1. m-ZrO₂(1̄11) fluorinated to 18.0 F per nm², reaction ZrCl2* + F* + HCl(g) → ZrCl3* + HF(g) at a top Zr atom (originally bonded to already come out onto the surface, 6.4 Å from its site, and has 6 F), for a reconstructed variant of the surface, lateral cell area 1.33 nm²: HSE06-D3(BJ)//r²SCAN+rVV10 (remark: not checked against measurements; the surface has many rebuilt forms, and lower ones may exist; the surface is metastable, as it has a lower form) energy of reaction for ligand uptake 0.15 eV
2. YF₃ surface with (010) orientation, reaction YCl2* + F* + SiCl4(g) → YCl3* + SiFCl3(g) at a top Y atom (originally bonded to 8 F), surface area of 1.66 nm² per cell: rev-vdW-DF2//r²SCAN+rVV10 (remark: not checked against measurements) energy of reaction for ligand uptake -0.29 eV
3. bare anatase TiO₂ (101) slab, reaction Ti(Me2amd)2* + H(Me2amd)(g) → Ti(Me2amd)3* + H* (on O) (Me2amd = N,N'-dimethylacetamidinate) at a top Ti atom (originally bonded to 5 O), surface area of 1.55 nm² per cell: rev-vdW-DF2//r²SCAN+rVV10 (remark: not checked against measurements; a state may be metastable) energy of reaction for ligand uptake -0.19 eV
4. amorphous HfOF2, reaction Hf(hfac)3* + F* + Hhfac(g) → Hf(hfac)4* + HF(g) at a top Hf atom (originally bonded to 6 F), 1.39 nm² cell: RPBE//r²SCAN+rVV10 (remark: not checked against measurements; a state may be metastable; crowded by its periodic images; one site of one small amorphous model) energy of reaction for ligand uptake 0.40 eV
5. m-HfO₂(1̄11) fluorinated to 18.3 F per nm², reaction Hf* + pyridine(g) → Hf(py)* (py = pyridine) at a top Hf atom (originally bonded to already come out onto the surface, 6.3 Å from its site, and has 6 F), for a reconstructed variant of the surface, lateral cell area 1.31 nm²: RPBE//r²SCAN+rVV10 (remark: not checked against measurements; the surface has many rebuilt forms, and lower ones may exist; the surface is metastable, as it has a lower form) energy of reaction for ligand uptake 0.20 eV
6. HfF₄ surface with (100) orientation, reaction Hf(CH3)* + F* + Al(CH3)3(g) → Hf(CH3)2* + AlF(CH3)2(g) at a top Hf atom (originally bonded to 6 F), surface area of 1.52 nm² per cell: r²SCAN+rVV10 (remark: not checked against measurements) energy of reaction for ligand uptake 0.46 eV
7. fluorinated wurtzite ZnO(10-10), with 11.9 F per nm², reaction Zn* + F* + NH3(g) → Zn(NH2)* + HF(g) at a top Zn atom (originally bonded to 4 F and 1 O), 1.34 nm² cell: r²SCAN+rVV10 (remark: not checked against measurements; the surface is metastable, as it has a lower form) energy of reaction for ligand uptake 0.00 eV
8. δ-ZnCl₂(100) surface, reaction Zn(acac)* + Cl* + Hacac(g) → Zn(acac)2* + HCl(g) at a top Zn atom (originally bonded to 4 Cl), surface area of 1.82 nm² per cell: HSE06-D3(BJ)//r²SCAN+rVV10 (remark: not checked against measurements) energy of reaction for ligand uptake 0.75 eV
9. InF₃ surface with (011̄2) orientation, reaction In* + F* + Hhfac(g) → In(hfac)* + HF(g) at a top In atom (originally bonded to 6 F), surface area of 1.17 nm² per cell: RPBE//r²SCAN+rVV10 (remark: not checked against measurements) energy of reaction for ligand uptake 0.58 eV
10. pristine α-Al₂O₃(0001), reaction Al(dmae)* + Hdmae(g) → Al(dmae)2* + H* (on O) (dmae = 2-dimethylaminoethoxide) at a top Al atom (originally bonded to 3 O), surface area of 1.37 nm² per cell: RPBE//r²SCAN+rVV10 (remark: not checked against measurements; crowded by its periodic images) energy of reaction for ligand uptake -1.53 eV
11. amorphous-phase AlOF, reaction Al(acac)2* + F* + Hacac(g) → Al(acac)3* + HF(g) at a top Al atom (originally bonded to 4 F and 2 O), for a reconstructed variant of the surface, lateral cell area 1.39 nm²: r²SCAN+rVV10 (remark: not checked against measurements; a state may be metastable; crowded by its periodic images; one site of one small amorphous model) energy of reaction for ligand uptake 1.64 eV
12. five-coordinate site of α-AlF₃(011̄2), reaction Al(HCOO)* + F* + HCOOH(g) → Al(HCOO)2* + HF(g) at a top Al atom (originally bonded to 5 F), surface area of 1.92 nm² per cell: rev-vdW-DF2//r²SCAN+rVV10 (remark: not checked against measurements; a state may be metastable) energy of reaction for ligand uptake 0.20 eV
13. bare MgO(100), reaction MgCl2* + TMEDA(g) → MgCl2(TMEDA)* (TMEDA = tetramethylethylenediamine) at a top Mg atom (originally bonded to 5 O), 1.41 nm² cell: HSE06-D3(BJ)//r²SCAN+rVV10 (remark: not checked against measurements; a state may be metastable) energy of reaction for ligand uptake -1.06 eV
14. ZnF₂ surface with (110) orientation, reaction Zn* + F* + Si(CH3)3(OCH3)(g) → Zn(OCH3)* + SiF(CH3)3(g) at a top Zn atom (originally bonded to 5 F), surface area of 1.65 nm² per cell: r²SCAN+rVV10 (remark: not checked against measurements) energy of reaction for ligand uptake -0.52 eV
15. fluorinated β-Ga₂O₃ (010) surface with an F coverage of 11.6 nm⁻², reaction Ga* + F* + CH3COOH(g) → Ga(CH3COO)* + HF(g) at a top Ga atom (originally bonded to 3 F and 2 O), surface area of 1.37 nm² per cell: RPBE//r²SCAN+rVV10 (remark: not checked against measurements; the surface is metastable, as it has a lower form) energy of reaction for ligand uptake -0.54 eV
16. CaF₂ surface with (111) orientation, reaction Ca* + NH3(g) → Ca(NH3)* at a top Ca atom (originally bonded to 7 F), surface area of 1.52 nm² per cell: r²SCAN+rVV10 (remark: not checked against measurements) energy of reaction for ligand uptake -0.63 eV
17. HfF4(100) with one added HfF4 unit, reaction Hf* + F* + Hacac(g) → Hf(acac)* + HF(g) at the added Hf atom (originally bonded to 6 F), 1.52 nm² cell: ωB97M-V//r²SCAN+rVV10 (remark: not checked against measurements) energy of reaction for ligand uptake -1.12 eV
18. bare hexagonal La2O3(0001), reaction LaCl3* + PEt3(g) → LaCl3(PEt3)* at a top La atom (originally bonded to 6 O), 1.20 nm² cell: HSE06-D3(BJ)//r²SCAN+rVV10 (remark: not checked against measurements; a state may be metastable) energy of reaction for ligand uptake -0.82 eV
19. CoCl₂ surface with (101̄4) orientation, reaction Co(CH3)* + Cl* + CH4(g) → Co(CH3)2* + HCl(g) at a top Co atom (originally bonded to 5 Cl), surface area of 1.49 nm² per cell: r²SCAN+rVV10 (remark: not checked against measurements; another spin state is close in energy; its electronic state is in doubt) energy of reaction for ligand uptake 1.99 eV
20. β-ZrF4(100), reaction Zr* + F* + HI(g) → ZrI* + HF(g) at a top Zr atom (originally bonded to 6 F), 1.54 nm² cell: HSE06-D3(BJ)//r²SCAN+rVV10 (remark: not checked against measurements) energy of reaction for ligand uptake 0.22 eV
21. LaF₃ surface with (0001) orientation, reaction LaCl2* + F* + HCl(g) → LaCl3* + HF(g) at a top La atom (originally bonded to 9 F), surface area of 1.33 nm² per cell: HSE06-D3(BJ)//r²SCAN+rVV10 (remark: not checked against measurements) energy of reaction for ligand uptake -0.27 eV
22. amorphous SiO₂ with a free OH coverage of 1.4 per nm², reaction Si* + CH3COOH(g) → Si(CH3COO)* + H* (on O) at a top Si atom (originally bonded to 4 O), surface area of 1.45 nm² per cell: r²SCAN+rVV10 (remark: not checked against measurements; one patch of a glass that a learned potential made; the site is in a strained three-membered ring; the surface is metastable, as it has a lower form) energy of reaction for ligand uptake -1.88 eV
23. Si₃N₄(0001) (beta phase) with surface concentrations of 6.0 × 10¹⁴ F/cm² and 6.0 × 10¹⁴ NH/cm², reaction Si* + F* + Hacac(g) → Si(acac)* + HF(g) at a top Si atom (originally bonded to 3 N and 1 F), surface area of 1.50 nm² per cell: ωB97M-V//r²SCAN+rVV10 (remark: not checked against measurements) energy of reaction for ligand uptake 0.41 eV
24. pristine rutile SnO₂(110), reaction Sn(OCH3)* + CH3OH(g) → Sn(OCH3)2* + H* (on O) at a top Sn atom (originally bonded to 5 O), surface area of 1.29 nm² per cell: HSE06-D3(BJ)//r²SCAN+rVV10 (remark: not checked against measurements; a state may be metastable; sensitive to the slab's thickness) energy of reaction for ligand uptake 0.21 eV
25. ScF₃(100) (6-fold coordinated site), reaction Sc* + F* + Al(CH3)3(g) → Sc(CH3)* + AlF(CH3)2(g) at a top Sc atom (originally bonded to 6 F), surface area of 1.62 nm² per cell: r²SCAN+rVV10 (remark: not checked against measurements) energy of reaction for ligand uptake 0.54 eV
26. SnF₄ surface with (001) orientation, reaction Sn(CH3)* + F* + Al(CH3)3(g) → Sn(CH3)2* + AlF(CH3)2(g) at a top Sn atom (originally bonded to 6 F), surface area of 1.65 nm² per cell: r²SCAN+rVV10 (remark: not checked against measurements; a state may be metastable) energy of reaction for ligand uptake -0.20 eV
27. LaCl3(10-10), reaction La* + Cl* + Hhfac(g) → La(hfac)* + HCl(g) at a top La atom (originally bonded to 8 Cl), 1.96 nm² cell: RPBE//r²SCAN+rVV10 (remark: not checked against measurements) energy of reaction for ligand uptake 0.35 eV
28. AgCl surface with (100) orientation, reaction Ag* + Cl* + CF3COOH(g) → Ag(CF3COO)* + HCl(g) at a top Ag atom (originally bonded to 4 Cl), surface area of 1.81 nm² per cell: r²SCAN+rVV10 (remark: not checked against measurements; the whole slab distorted, so it may not be the real surface) energy of reaction for ligand uptake 0.45 eV
29. LiF surface with (100) orientation, reaction Li* + F* + C2H6(g) → Li(C2H5)* + HF(g) at a top Li atom (originally bonded to 5 F), surface area of 1.18 nm² per cell: r²SCAN+rVV10 (remark: not checked against measurements) energy of reaction for ligand uptake 3.85 eV
30. MgCl₂ surface with (101̄4) orientation, reaction Mg(CF3COO)* + Cl* + CF3COOH(g) → Mg(CF3COO)2* + HCl(g) at a top Mg atom (originally bonded to 5 Cl), surface area of 1.56 nm² per cell: ωB97M-V//r²SCAN+rVV10 (remark: not checked against measurements) energy of reaction for ligand uptake -0.15 eV
31. Ni(111) with one atom added on the surface, reaction Ni(PF3)* + PF3(g) → Ni(PF3)2* at the added Ni atom (originally bonded to 3 Ni), surface area of 1.30 nm² per cell: RPBE//r²SCAN+rVV10 (remark: not checked against measurements; a state may be metastable) energy of reaction for ligand uptake -0.77 eV